First-principles data

Formula & Case & Theory & Remark & Mean bond length of O bound to 5 cations (at the surface) [Å] & Mean Bader charge of O bound to 5 cations (at the surface) [e] \\
\hline
unsupported (100) nanosheet of 8 cation layers taken from cubic rock-salt MgO (Fm-3m) & under +2% biaxial strain, clean surfaces & r2SCAN+rVV10 & not checked against measurements & 2.13 & -1.68 \\